Hf0.5Zr0.5O2:Sn (Pca2₁, Sn on 18.8% of cation sites), unstressed, a single quasi-random Hf13Zr13Sn6O64 supercell, uniform P reversal in which polar and spacer layers trade places
functional: r²SCAN
remark: not checked against measurements
polarization switching barrier: 9.8 meV per formula unit
energy of the polarization-reversed state with respect to the starting state, for a fixed dopant arrangement: -5.6 meV per formula unit
½ΔP on switching, c-axis component: 39.3 μC/cm²

Hf0.5Zr0.5O2:Ge (Pca2₁, Ge on 6.25% of cation sites), zero stress, single Hf15Zr15Ge2O64 SQS, homogeneous polarization switching via the tetragonal phase
functional: GGA-PBEsol
remark: not checked against measurements
polarization switching barrier: 30.7 meV per formula unit
energy of the polarization-reversed state with respect to the starting state, for a fixed dopant arrangement: 8.7 meV per formula unit
½ΔP on switching, c-axis component: 46.1 μC/cm²

polar orthorhombic (Pca21) HfO2 with Ta on 12.5% of the cation sites and N on 6.25% of the anion sites, unstressed, a single quasi-random Hf28Ta4O60N4 supercell, uniform P reversal in which polar and spacer layers trade places
functional: r²SCAN
remark: not checked against measurements
polarization switching barrier: 67.4 meV per formula unit
energy of the polarization-reversed state with respect to the starting state, for a fixed dopant arrangement: 37.9 meV per formula unit
½ΔP on switching, c-axis component: 54.1 μC/cm²

wurtzite GaN doped with 16.7% Yb on the cation sites, zero pressure, single Ga40Yb8N48 SQS realization, uniform (no nucleation or domain walls) switching through the layered hexagonal structure
functional: HSE06 on r²SCAN+rVV10 geometries
remark: not checked against measurements
polarization switching barrier: 358.6 meV per formula unit